Simulation summary

TM predicts that sulfur-site phosphorus (P$_\text{S}$) (site 1 of 3) in monoclinic Ti$_{4}$PdS$_{8}$ (space group No. 12) (1 in 16) (remark: doubtful: it includes the strain energy of another functional's geometry) has a substitution energy of 1.49 eV.
LDA gives a NiAs-type NbS(10$\bar{1}$0) slab (11.3 Å film) a work function of 4.44 eV.
HISS+SOC gives a sheet of GaSBr (space group Pmn21) (2 layers) an electron affinity of 3.81 eV.
r²SCAN+D3(BJ) gives sulfur-site phosphorus (P$_\text{S}$) (3-fold site) in rhombohedral Bi$_{3}$S$_{4}$ (space group No. 166) (1 in 16) a substitution energy of 0.58 eV.
r²SCAN gives the (100) surface of Zr2Al3 (space group Fdd2) (4.8 Å film) a density of states within about 0.2 eV of the Fermi level of 0.862 states/eV per atom.
r²SCAN+rVV10 gives scandium-site titanium (Ti$_\text{Sc}$) (site 2 of 5) in rhombohedral YSc$_{5}$InN$_{7}$ (space group No. 160) (1 in 15) (remark: doubtful: it includes the strain energy of another functional's geometry) a substitution energy of 0.65 eV.
PBEsol predicts that tetragonal Pb$_{3}$Sn$_{2}$SSe$_{4}$ (space group No. 139) has a calculated gap between filled and empty levels of 0.000 eV.
PBEsol+SOC predicts that hexagonal Y$_{3}$MnAl$_{3}$Si$_{2}$ (space group No. 189) (remark: not the ground state) has a net magnetic moment of 0.20 μB per atom.
PBEsol predicts that Er substituting for Ca in CaF2 (space group Fm-3m) (1 in 8) has a net spin moment of the cell of 2.074 μB and a largest spin moment on one atom of 2.114 μB.
r²SCAN gives the (11-20) surface of LuAuSi (space group P-6m2) (6.4 Å film) a surface energy of 1.49 J/m².
MS2 predicts that monoclinic WMoSe$_{2}$Te$_{2}$ (space group No. 8) has a mean electron effective mass of 0.56 electron masses.
r²SCAN+rVV10 gives the (110) surface of Ni4Si (space group I4/m) (11.5 Å film) (remark: doubtful: the average over energy may be far from the value at the Fermi level itself, and can even change the other way) a density of states within about 0.2 eV of the Fermi level of 1.301 states/eV per atom.
LDA predicts that an orthorhombic CaYCu$_{2}$Ga$_{4}$(110) slab (space group No. 38) (5.3 Å film) has a work function of 3.79 eV.
PET-OMat-S (machine-learned potential) gives La3Fe2B2N3 (space group I4/mmm) a shear modulus (Hill average) of 65.93 GPa, a Young's modulus (Hill average) of 170.0 GPa, an elastic constant C11 of 220.9 GPa, an elastic constant C12 of 132.3 GPa, an elastic constant C13 of 75.95 GPa and an elastic constant C33 of 210.2 GPa.
PBEsol predicts that antimony-site silicon (Si$_\text{Sb}$) in tetragonal Sc$_{2}$Ti$_{2}$BiSb (space group No. 107) (1 in 5) has a density of states within about 0.4 eV of the Fermi level of 1.115 states/eV per atom.
MGGAC gives orthorhombic PtNi$_{5}$Al$_{6}$ (space group No. 65) a density of states within about 0.4 eV of the Fermi level of 0.416 states/eV per atom.